Simulation summary

* Sc-Hf-Co compound Sc2HfCo (Cmcm, no. 63): DFT-r2SCAN largest sphere-integrated spin magnetic moment 0.52 μ_B